First-principles data

Ni9GaGe2 (space group P-3m1)
functional: PET-OMat-S (machine-learned potential)
ΔE_f: -0.29 eV/atom

TlIrTe2 (space group P-3m1)
functional: rSCAN
remark: doubtful: it includes the strain energy of another functional's geometry
ΔE_f: -0.30 eV/atom

Ti6N2O (space group P-31m)
functional: DFT (LDA)
ΔE_f: -1.77 eV/atom

Ag2HgSnS2Se2 (space group Fmm2)
functional: DFT-HSE06
ΔE_f: -0.33 eV/atom

In2Al4N5As (space group Cm)
functional: DFT (LDA)
remark: doubtful: it includes the strain energy of another functional's geometry
ΔE_f: -0.92 eV/atom

Ca6Se3TeS2 (space group C2/m)
functional: DFT-r2SCAN
ΔE_f: -2.28 eV/atom

Cs2Ag2ZrS4 (space group C222)
functional: DFT-PBEsol
ΔE_f: -1.09 eV/atom

Mg3HgS3Se (space group Cm)
functional: AM05
ΔE_f: -1.00 eV/atom